In2SiF6 (space group C2/m) by r2SCAN+rVV10 => net magnetic moment μ 0.0 μB per atom
CuTe2 (space group P-3m1) by r2SCAN+rVV10 => net magnetic moment μ 0.0 μB per atom
orthorhombic platinum monogermanide by r2SCAN => net magnetic moment μ 0.0 μB per atom
indium monotelluride (space group R3m, rhombohedral) by r2SCAN+rVV10 => net magnetic moment μ 0.0 μB per atom